Q: What does PBEsol give for copper diffusion along the (10-12)[1-210] symmetric tilt grain boundary in hexagonal close-packed ruthenium (remark: the same calculation in r2SCAN missed its lab check)?
A: The migration barrier of the pair of substitutional Cu and a vacancy on Ru sites (along [1-210]) is 2.47 eV, the migration barrier of the pair of substitutional Cu and a vacancy on Ru sites (along [10-1-1]) is 2.69 eV and the migration barrier of the Cu interstitial or interstitialcy (along [1-210]) is 0.73 eV.